DFT results

Formula; Method; Energy from the start [eV]
Si: silicon with 1 C and 2 N added, and 1 Si removed, structure b2246a; PBEsol; -3.51